First-principles data

## Y2Rh2Zn (space group Immm), (100) surface, 10.2 Å thick film
optB88-vdW results
remark: doubtful
DOS within ~0.2 eV of E_F: 0.530 states/eV per atom